Calculated properties

Compound  Space group  Functional  Result
monoclinic La3Cr4AmO12  Pm, monoclinic  r2SCAN+U  Cr spin moment magnitude (with SOC) 2.36 Bohr magnetons; Am spin moment magnitude (with SOC) 5.27 Bohr magnetons; net spin magnetisation including spin-orbit coupling 5.83 μB per formula unit
K3PuF6  P21/c  DFT-r2SCAN  Pu spin moment magnitude (with SOC) 4.21 Bohr magnetons; net spin magnetisation including spin-orbit coupling 4.86 μB per formula unit